Simulation summary

luzonite Ga3AlAs4 (#215), Sn_As, ordered alloy; r2SCAN with HSE06 band edges (remark: this method missed its lab check on levels); zero phonon line (electron capture at charge 0): 1.24 eV
ZrSiO4 (I41/amd), interstitial B; r2SCAN with HSE06 band edges (remark: a lower state may be missing; a charge may not be stable); zero phonon line (hole capture at charge -2): 5.39 eV; relaxation energy (hole capture at charge -2): 1.30 eV; emission width at 300 K (hole capture at charge -2): 0.76 eV
HfZrO4 (hafnium zirconate) (#4), Pt_Zr, ordered alloy; HSE06 hybrid DFT (remark: a charge may not be stable); zero phonon line (hole capture at charge -1): 2.88 eV; relaxation energy (hole capture at charge -1): 1.65 eV; mean phonon energy (hole capture at charge -1): 47 meV; lower bound on the Huang Rhys factor (hole capture at charge -1): 35.5; classical barrier to nonradiative capture (hole capture at charge -1): 0.23 eV; emission peak if radiative (hole capture at charge -1): 1.22 eV
Al4Sb3As (#215), Ge_Al, ordered alloy; DD-RSH-CAM (remark: a lower state may be missing; a charge may not be stable; this method missed its lab check on levels); zero phonon line (hole capture at charge 0): 1.25 eV; relaxation energy (hole capture at charge 0): 0.15 eV; mean phonon energy (hole capture at charge 0): 26 meV; lower bound on the Huang Rhys factor (hole capture at charge 0): 5.9; classical barrier to nonradiative capture (hole capture at charge 0): 1.98 eV; emission peak if radiative (hole capture at charge 0): 1.10 eV